First-principles data

formula, symmetry, case, theory, remark, result
electron-induced ionization and fragmentation of an isolated GeH2Br molecule into a weakly bound GeH2⁺ complex and atomic bromine (2 outgoing electrons), -, -, ωB97M-V//ωB97X-D3(BJ), not checked against measurements, thermochemical threshold E_th(0 K) 11.07 eV
"O-vacancy defect near the SiO2/Si(001) interface, structure 2", -, "1.4 Å into the Si from interface 1, total charge 0, reaction: Si-Si + NH3 → Si-NH2 + H-Si", r2SCAN+rVV10 + transition-state theory with a kT/h prefactor, one path at one site in one model; the bonds that change differ from those named; may include a change elsewhere in the stack; not checked against measurements, "log10 k_f (k_f in s⁻¹, ZPE-corrected) at 125 °C 0.7; log10 k_f (k_f in s⁻¹, ZPE-corrected) at 400 °C 5.9; log10(k_rev/s⁻¹) with zero-point energy correction at 125 °C 3.3; log10(k_rev/s⁻¹) with zero-point energy correction at 400 °C 7.5"
bare TiN(100) slab, -, "reaction [C2H2N3]* + Ru(EtCp)2 → EtCp* + [C2H2N3]Ru(EtCp)* (Ru(EtCp)2 = bis(ethylcyclopentadienyl)ruthenium) at a full inhibitor layer of 1,2,4-triazole (bound by triazole → C2H2N3* + ½ H2; 5.6 per nm²), 1.78 nm² cell, gas at 10 Pa", transition-state theory on r2SCAN+rVV10, "not checked against measurements; from a constrained structure, not a true saddle; with estimated vibrations", "log10(A / s⁻¹) for the reaction from the adsorbed state at 250 °C 13.5; log10 of the surface reaction rate constant relative to the adsorbed state, k in s⁻¹, T = 250 °C -72.6"
gas-phase electron-impact dissociative ionization e + ZrF4(C2H4) → ZrF4⁺ + C2H4 + 2e, -, -, B2GP-PLYP-D3(BJ)//ωB97X-D3(BJ), not checked against measurements, thermochemical threshold E_th(0 K) 14.38 eV
gaseous SF4Br⁺, -, "in loosely held pieces, cation of: bromotetrafluorosulfur", ωB97M-V//ωB97X-D3(BJ), -, GS spin multiplicity 1
amorphous oxide with a metal composition of In:Ga:Zn = 1:2:1, -, "O atom (bonded to 2 In, 1 Ga and 1 Zn; 2.60 Å from the defect) at an O vacancy (charge 0; the missing O was bonded to 3 In and 1 Ga; nearest metals In at 1.3 Å, Ga at 2.0 Å, In at 2.4 Å, In at 2.5 Å and Zn at 3.1 Å)", LAK on r2SCAN geometries, such values missed their lab check; a learned potential made the glass, NQCC C_Q for ¹⁷O 1.20 MHz
"heavily arsenic-doped 3C-SiC (F-43m, doping concentration 1.8×10²¹ cm⁻³, 3.7% Si-site substitution)", -, "periodic array of neutral dopants, at the undoped r2SCAN lattice, no spin-orbit coupling", TASK on r2SCAN geometries, the same calculation in HSE06 missed its lab check, calculated dopant-induced band-gap change ΔE_g between host-derived band edges -0.047 eV
rutile GeO2, P42/mnm, "Mo on Ge's site, charge +2, atom: Ge with 6 O at 1.82 to 1.94 Å, 3.0 Å from the defect", HSE06 ΔSCF on r2SCAN geometries, such values missed their lab check, Ge 2p core-level binding energy shift from the defect-free crystal 0.82 eV
disilicon dinitride oxide, "Cmc21, no. 36", "H-P pair (H_i–P_Si), charge -2, C1 symmetry, local vibrational mode: the 2nd highest of 2, a bend or wag of H across its bond to N", r²SCAN, may depend on the cell's size and k-points, harmonic ¹⁴N → ¹⁵N isotope shift for an N atom 1.07 Å from the defect H atom -6.0 1/cm
silicon, -, "Mn-B pair (Mn_i–B_Si), charge 0, spin 2, about Cs symmetry, nucleus: Si with 1 B at 2.08 Å and 3 Si at 2.39 Å, 4.32 Å from the atom with the most spin", HSE, the isotropic part lacks core polarization, smallest-magnitude principal value of the ²⁹Si hyperfine tensor -8.84 MHz; intermediate-magnitude principal value of the ²⁹Si hyperfine tensor -8.88 MHz; ²⁹Si principal hyperfine coupling constant of largest magnitude -10.4 MHz
gas-phase reaction CH3NHCN → CH2NCN + H2, -, -, transition-state theory on PBE0-D3(BJ) with Lindemann falloff, the same calculation in ωB97M-V missed its lab check on main-group rates, "common logarithm of the gas-phase rate coefficient in s⁻¹ at 300 °C, N2 pressure 100 Pa -22.2"
acetone adsorbed on bare Ru(0001), -, "coverage 0.99 per nm², intact", r2SCAN+rVV10, this method missed its lab check, adsorption energy (negative if bound) -1.29 eV